Simulation summary

compound & symmetry & method & result \\
\hline
monoclinic copper(II) selenate & C2/c & r2SCAN meta-GGA & hole mass (at 3° from the normal to the ab plane) 1.6 m_e; hole mass (at 3° from a) 4.1 m_e; hole mass (along b) 4.5 m_e \\
orthorhombic O8Sb2ScTl & Cmmm & r2SCAN meta-GGA & hole mass (along a) 1.4 m_e; hole mass (along c) 2.4 m_e; hole mass (along b) 2.5 m_e \\
monoclinic AlBaSe4Y & P2_1/m & r²SCAN+rVV10 & hole mass (along b) 0.28 m_e; hole mass (along [101]) 2.9 m_e; hole mass (at 16° from [10−1]) 4.1 m_e \\
C3H5KN2O5 & Pnnm & r²SCAN+rVV10 & hole mass (along a) 1.1 m_e; hole mass (along b) 5.6 m_e \\
FrAg3O2 & P-3m1 & r²SCAN+rVV10 & hole mass (in the ab plane) 0.66 m_e; hole mass (along c) 3.8 m_e \\
C9H8N2S & P43 & r²SCAN+rVV10 & hole mass (in the ab plane) 16 m_e; hole mass (along c) 3.6 m_e \\
trigonal Cl6GeHoTl & P312 & r²SCAN+rVV10 & hole mass (in the ab plane) 2.0 m_e; hole mass (along c) 2.3 m_e \\
monoclinic AcF8Sb & P2_1/m & r2SCAN meta-GGA & hole mass (along b) 12 m_e \\
trigonal Ba3Hf2O9Pb & P-3m1 & r2SCAN meta-GGA & hole mass (in the ab plane) 2.1 m_e; hole mass (along c) 2.2 m_e \\
orthorhombic At2BrRb3 & Immm & r²SCAN+rVV10 & hole mass (along a) 0.83 m_e; hole mass (along b) 3.4 m_e; hole mass (along c) 3.9 m_e \\
KLiZnS2 & I-4m2 & r2SCAN meta-GGA & hole mass (in the ab plane) 2.2 m_e; hole mass (along c) 0.89 m_e \\
monoclinic Ca3Ce2N6Np & C2/m & r2SCAN meta-GGA & hole mass (along a) 5.1 m_e; hole mass (along b) 5.5 m_e; hole mass (normal to the ab plane) 32 m_e \\
Sr2Fe2O5 & Fmmm & r²SCAN+U & hole mass (along b) 0.48 m_e; hole mass (along a) 0.50 m_e \\
monoclinic Cl3GdPr & C2/m & r²SCAN+rVV10 & hole mass (at 5° from a) 2.7 m_e; hole mass (along b) 3.7 m_e; hole mass (at 5° from the normal to the ab plane) 18 m_e \\
monoclinic Cr2Na3P3S12 & P2_1/c & r2SCAN meta-GGA & hole mass (at 11° from a) 12 m_e; hole mass (along b) 42 m_e; hole mass (at 11° from the normal to the ab plane) 43 m_e \\
monoclinic hafnium tetrachloride & C2/c & r²SCAN+rVV10 & hole mass (at 4° from a) 1.6 m_e; hole mass (along b) 1.9 m_e; hole mass (at 4° from the normal to the ab plane) 11 m_e \\